LaScO3 in P3m1 was studied in DFT (PBEsol), where its mh* (harmonic average over directions) equals 1.960 m_e.

Within DFT-LDA, Ge3Cl8 in P21/c (-1.6% uniaxial strain along [010]) (remark: doubtful) is found to have a mh* (harmonic average over directions) of 1.304 m_e.

Within mBJ, carbon dioxide (CO₂) in P6₂22, #180 (at 12 GPa) (remark: doubtful) is found to have a mh* (harmonic average over directions) of 1.814 m_e.

Within rev-vdW-DF2, PbSnO₂ in Pma2, #28 (+1% biaxial strain in the (001) plane) is found to have a mh* (harmonic average over directions) of 1.256 m_e, an E_strain of 0.805 meV atom⁻¹ and a mean in-plane stress σ∥ (positive = tensile) of 0.922 GPa.

Within PBE+D3(BJ), TiZrS₄ in P3m1, #156 (+0.75% uniaxial strain along [11-20]) (remark: doubtful: the gap is so narrow that the bands may be inverted) is found to have a mh* (harmonic average over directions) of 0.572 m_e.

SnSi7C8 in Cm (+3% shear strain between [001] and [010]) was studied in GFN1-xTB (tight binding), where its mh* (harmonic average over directions) equals 1.168 m_e, its E_strain equals 4.055 meV atom⁻¹ and its τ_shear equals 3.764 GPa.

Within DFT (PBEsol), BaPbHfZrO₆ in Pmmm, #47 (remark: doubtful) is found to have a mh* (harmonic average over directions) of 0.556 m_e.

boron suboxide (B₆O) in R-3m, #166 (-4.5% uniaxial strain along [0001], other dimensions held) was studied in SCAN, where its mh* (harmonic average over directions) equals 0.475 m_e, its E_strain equals 24.55 meV atom⁻¹ and its uniaxial stress (+ tensile, − compressive) equals -24.21 GPa.